Computed values

1. BaCaRu2O6 in Pmn21: MS-PBEl (remark: doubtful: it includes the strain energy of another functional's geometry) enthalpy of mixing ΔH_mix from the Pnma end members CaRuO3 and BaRuO3 60.38 meV/atom